Computed values

[PBEsol] ZrPbO3 (#99) (remark: doubtful: it includes the strain energy of another functional's geometry): enthalpy of formation = -2.55 eV per atom
[MACE-MPA-0+D3(BJ) (machine-learned potential)] NbPO5 (#129), P4/n before relaxation: enthalpy of formation = -2.61 eV per atom
[SevenNet-l3i5 (machine-learned potential)] InNiTi (#38): enthalpy of formation = -0.11 eV per atom
[PBE] TbFeGa4 (Cmcm): enthalpy of formation = -0.39 eV per atom
[PBE] SnTiBa2O6 (#25) (remark: doubtful: it includes the strain energy of another functional's geometry): enthalpy of formation = -2.60 eV per atom
[PBE] V2Ti6C5 (#166): enthalpy of formation = -0.66 eV per atom
[rVV10] PbGeO2 (#129): enthalpy of formation = -1.18 eV per atom
[PBEsol] Hf6CN5 (P-3m1) (remark: doubtful: it includes the strain energy of another functional's geometry): enthalpy of formation = -1.76 eV per atom
[SevenNet-l3i5+D3(BJ) (machine-learned potential)] Al2ScLuO6 (#121): enthalpy of formation = -3.29 eV per atom
[vdW-DF-cx] Sn2Si4C3Ge3 (P3m1) (remark: doubtful: it includes the strain energy of another functional's geometry): enthalpy of formation = 0.14 eV per atom
[PBE] TiGeO4 (#113): enthalpy of formation = -2.29 eV per atom
[PBE] Hf2Zr3N5 (R-3m): enthalpy of formation = -1.76 eV per atom